DFT results

[r2SCAN+rVV10] Ca2MgBiSb (Cmc2_1, No. 36): hole mass (along c) = 0.12 m_e, hole mass (along b) = 0.52 m_e, hole mass (along a) = 0.75 m_e
[r²SCAN] TaMoFe (P4/nmm, No. 129): mean Bader charge (Ta) = 0.69 e, mean Bader charge (Mo) = -0.29 e, mean Bader charge (Fe) = -0.40 e